Computed values

Ag₅La₄Sr(110) slab [P4/mmm], thickness t = 8.0 Å by AM05 (remark: doubtful: the cells may differ in a second way, such as a distortion that only some of them made, so their differences needn't come from the stated change) → workfunction 2.18 eV
CoIr₂Ti₄(0001) slab [R3̄m], thickness t = 13.8 Å by HISS → workfunction 3.17 eV
Au8Ag3Ga2 [Cmmm], (110) surface, 13.9 Å film by HSE06 → workfunction 4.54 eV
AuBaMg(100) slab [P4/nmm], thickness t = 13.4 Å by vdW-DF3-opt1 → workfunction 3.06 eV
Co₃CuPt₄(110) slab [P4/mmm], thickness t = 5.7 Å by HISS (remark: doubtful: the cells may be in different spin or electronic states, so their differences needn't come from the stated change) → workfunction 4.89 eV
MgZn₂Zr(110) slab [Fm3̄m], thickness t = 16.1 Å by AM05 → workfunction 3.58 eV
MnTiW₂(110) slab [F4̄3m], thickness t = 10.8 Å by BLYP → workfunction 3.91 eV
YScAs [P4/nmm], (100) surface, 8.1 Å film by MS-PBEl → workfunction 3.25 eV